First-principles data

* ZrAgSn [I4mm], on the lattice of ZrAgAl: HISS N(E) within ~0.2 eV of EF 0.420 states/eV per atom, mean carrier speed at the Fermi energy 5.905 10⁵ m/s
* chalcopyrite CdSnAs2 [I-42d]: DFT-LDA mean atomic volume 27.1 Å³/atom
* MgZn3CdTe5 [P1]: GGA-PBEsol mass per unit volume 5.352 g/cc, average nearest-neighbor distance 2.663 Å, unit cell dimension a 6.233 Å, b 7.593 Å, lattice parameter c 7.643 Å, Zn–neighbour distance averaged over the 4 closest atoms 2.635 Å
* cubic Zn [Fm-3m]: r2SCAN+SOC N(E) within ~0.4 eV of EF 0.301 states/eV per atom
* tetragonal CaPd2PGe [I4mm]: MACE-MPA-0 (machine-learned potential) ΔHf -0.79 eV per atom
* W2CrSe4Te2 [P3m1], -2.4% uniaxial strain along [0001]: GW (G0W0 from HSE06) (remark: not the ground state; doubtful: the differences between the cells may be largely numerical noise or rounding) calculated direct gap Eg,dir 1.083 eV
* V7Cr [I4/mmm]: HISS calculated energy gap 0.00 eV
* orthorhombic LaSc3 [Cmmm]: BEEF-vdW ΔHf 0.08 eV per atom
* NiCu3 [Pmmm]: vdW-DF N(E) within ~0.2 eV of EF 0.565 states/eV per atom, mean carrier speed at the Fermi energy 4.414 10⁵ m/s
* triclinic CdGaAlSSe3 [P1], -1% isotropic strain within the (001) plane: HSE06 hybrid DFT calculated energy gap 2.99 eV
* orthorhombic In4N2AsSb [Pmm2]: HSE06 hybrid DFT N(E) within ~0.2 eV of EF 0.103 states/eV per atom, VRH shear modulus G 29.33 GPa, E_Hill 78.40 GPa, Poisson's ratio from the Hill-averaged bulk and shear moduli 0.336, empirically estimated Vickers hardness 4.430 GPa, polycrystalline longitudinal sound velocity 4.332 km/s
* tetragonal Sc3CdGa2 [P4/mmm]: GGA-PBEsol minimum optical phonon frequency ω_min at the Γ point (imaginary modes negative) 91.87 cm⁻¹
* tetragonal CaGeN [P4/nmm], under uniaxial strain of +2% in the [001] direction: GGA-PBEsol minimum optical phonon frequency ω_min at the Γ point (imaginary modes negative) 119.6 cm⁻¹
* YRuO3 [Pnma]: MACE-MPA-0 (machine-learned potential) mean atomic volume 11.7 Å³/atom
* InSnSb [P3m1], +1.5% uniaxial strain along [0001], other dimensions held: HSE06 hybrid DFT calculated energy gap 0.00 eV
* orthorhombic V3C2N [Immm]: GFN1-xTB (tight binding) minimum optical phonon frequency ω_min at the Γ point (imaginary modes negative) 164.3 cm⁻¹